Butyltrihydroxysilane adsorbed on methylated amorphous SiO2 (a model of SiOCH), with 2.8 Si-CH3 and 1.4 OH per nm² (1.45 nm² cell) was studied in ωB97M-V//r2SCAN+rVV10 (remark: not checked against measurements; one patch of a glass that a learned potential made; the slab may have a lower form), where its molecular adsorption energy (negative if bound) equals -1.17 eV.
Within rev-vdW-DF2//r2SCAN+rVV10, bis(tert-butylimido)bis(dimethylamido)molybdenum adsorbed on amorphous Si3N4 with 4.3 NH2 and 4.3 NH per nm² (2.33 nm² cell) (remark: not checked against measurements; one patch of a glass that a learned potential made; the slab has a lower form) is found to have a molecular adsorption energy (negative if bound) of -0.93 eV.